Crystal; Case; Theory; Remark; Result
Y3Ge5/AlN(000-1); -; r²SCAN with HSE06 band edges; this method failed its lab check; "φBn 2.52 eV; φBp 3.09 eV"
PdHg(110)/Sb2Se3(100) interface; -; r²SCAN+rVV10 with HSE06 band edges; this method failed a lab check: a barrier's change between two metals on one substrate; "φBn 0.36 eV; φBp 0.98 eV"
amorphous Si0.6Y0.4O1.8 on 3C-SiC; -; dielectric-dependent PBE0; "a learned potential made the glass; this method failed its lab check"; calculated electronic band gap of the insulating layer 7.608 eV
TmMg(110)/Cs2ZrCl6(110) stack; -; r²SCAN+rVV10; -; "closest atomic contact across the interface 2.60 angstrom; interfacial dipole 0.35 eV"
GaAs0.1875Sb0.8125/Zn0.375Mg0.625Se on InP(110); -; HSE06+SOC; -; "valence-band edge of GaAs0.1875Sb0.8125 above that of Zn0.375Mg0.625Se 2.250 eV; calculated energy gap of GaAs0.1875Sb0.8125 0.625 eV; calculated energy gap of Zn0.375Mg0.625Se 2.878 eV"
N substituting for C at the SiO2/4H-SiC(0001) interface; at a coverage of 1.74 × 10¹⁴ atoms cm⁻²; HSE06; "a nearly equal site gives another shift; includes band bending; a lone dopant may differ; an idealized interface; this method failed its lab check"; upward shift of the SiO2 band edges relative to those of SiC caused by the dopant -1.24 eV
Mg on SiGe(001); -; r²SCAN with HSE06 band edges; -; "φBn 0.34 eV; φBp 0.70 eV"
Re2P on 4H-SiC(000-1); -; r2SCAN; -; specific interface energy γi 1.81 J/m²
P2/c NiWO4(120) on R-3m LiCoO2(0001); -; r²SCAN+rVV10; -; "work of separation 1.19 J/m²; closest atomic contact across the interface 1.91 angstrom; interfacial dipole 2.89 eV"
Pd(111)/Si2N2O(110) stack; -; r²SCAN+rVV10; -; interfacial distance 1.81 angstrom
Pm-3m NdHg(100) on P41212 TeO2(100); -; r²SCAN+rVV10 with HSE06 band edges; "this method failed a lab check: a barrier's change between two metals on one substrate; 4f levels left out"; "φBn 1.85 eV; φBp 2.28 eV"
P63/mmc TiSe(10-10) on Fm-3m MgO(100); -; r²SCAN+rVV10; -; "closest atomic contact across the interface 2.96 angstrom; interfacial dipole -0.08 eV"
vertical MoTe2/Sb2Te3 heterostructure of monolayers; -; r²SCAN+rVV10 with HSE06 band edges; this method failed a lab check: barrier for holes; valence-band edge of Sb2Te3 above that of MoTe2 -0.076 eV
PtCoO2(0001)/Pd3P2S8(0001) stack; -; r²SCAN+rVV10; this method failed a lab check: work of separation; work of separation 2.64 J/m²
Fe3Nb on amorphous SiO2; -; r²SCAN with HSE06 band edges; "a learned potential made the glass; doubtful"; φBp 5.348 eV
I4/mcm CoSn2(101) on P21/c BaO2H2(001); -; r²SCAN+rVV10; this method failed a lab check: work of separation; work of separation 0.60 J/m²
β-Ga1.5Al0.5O3/β-Ga0.75Al1.25O3 heterojunction (substrate: β-Al0.75Ga1.25O3(−201)); -; a dielectric-dependent hybrid+SOC; -; "conduction-band edge of β-Ga0.75Al1.25O3 above that of β-Ga1.5Al0.5O3 0.728 eV; calculated energy gap of β-Ga1.5Al0.5O3 5.610 eV; calculated energy gap of β-Ga0.75Al1.25O3 6.578 eV"
In0.1875Ga0.8125As/In0.4375Al0.5625As0.4375P0.5625 on GaAs(001); -; HSE06+SOC; -; "conduction-band edge of In0.4375Al0.5625As0.4375P0.5625 above that of In0.1875Ga0.8125As 0.375 eV; valence-band edge of In0.1875Ga0.8125As above that of In0.4375Al0.5625As0.4375P0.5625 0.594 eV; calculated energy gap of In0.1875Ga0.8125As 1.035 eV; calculated energy gap of In0.4375Al0.5625As0.4375P0.5625 2.004 eV"
YbHg(111)/BaMg2P2(0001) interface; -; r²SCAN+rVV10 with HSE06 band edges; this method failed a lab check: a barrier's change between two metals on one substrate; "φBn 0.30 eV; φBp 1.46 eV"
In(001)/MgF2(100) interface; -; r²SCAN+rVV10 with HSE06 band edges; this method failed a lab check: a barrier's change between two metals on one substrate; "φBn 1.96 eV; φBp 7.68 eV"
Si(100)/InGaP2(100) [zincblende (110)] stack; -; r²SCAN+rVV10; -; "work of separation 2.15 J/m²; closest atomic contact across the interface 2.27 angstrom; interfacial dipole 0.18 eV"
RuO2(110)/Ge2Sb2Te5(0001) stack; -; r²SCAN+rVV10; -; "closest atomic contact across the interface 2.37 angstrom; interfacial dipole 0.82 eV"
Cd(0001)/CaF2(110) stack; -; r²SCAN+rVV10; -; interfacial distance 2.91 angstrom
amorphous Be0.9Ti0.1O1.1/Si insulator-semiconductor interface; -; dielectric-dependent PBE0; "a learned potential made the glass; this method failed its lab check"; calculated electronic band gap of the insulating layer 6.678 eV
HfNi2Ga/CdZnTe2(110); -; r²SCAN with HSE06 band edges; this method failed its lab check; "φBn 0.62 eV; φBp 0.86 eV"
MoIr on AlGaN2(000-1); -; r2SCAN; -; specific interface energy γi 2.65 J/m²
NbFeSb(110)/ZnGa2O4(110) stack; -; r²SCAN+rVV10; -; "work of separation 2.27 J/m²; closest atomic contact across the interface 1.92 angstrom; interfacial dipole -0.75 eV"
Mn in place of Ga or In at the interface of In0.5Ga0.5As on InP(001); 1.43×10¹⁴ per cm²; HSE06; -; "impurity segregation energy (interface minus bulk InP) -0.10 eV; impurity segregation energy (interface minus bulk In0.5Ga0.5As) 0.05 eV; E(dopant in In0.5Ga0.5As) − E(dopant in InP) -0.15 eV"
V3Si on GaSb(001); -; r2SCAN; -; specific interface energy γi 1.33 J/m²
TiN on ZnO(10-10); -; r²SCAN with HSE06 band edges; this method failed its lab check; "φBn -0.19 eV; φBp 2.69 eV"
H as an interstitial at the interface of NiGe(212) on Ge(001); 1.55×10¹⁴ per cm²; r2SCAN; "the contact is strongly strained; an idealized interface; this method failed its lab check"; "segregation energy from bulk Ge -1.48 eV; impurity segregation energy (interface minus bulk NiGe) -0.59 eV; partition energy ΔE_part (NiGe − Ge) -0.89 eV"
InAs/In0.25Ga0.75P0.125Sb0.875 on InAs(001); -; HSE06+SOC; -; "conduction-band edge of In0.25Ga0.75P0.125Sb0.875 above that of InAs 0.733 eV; valence-band edge of InAs above that of In0.25Ga0.75P0.125Sb0.875 -0.568 eV; calculated energy gap of InAs 0.300 eV; calculated energy gap of In0.25Ga0.75P0.125Sb0.875 0.465 eV"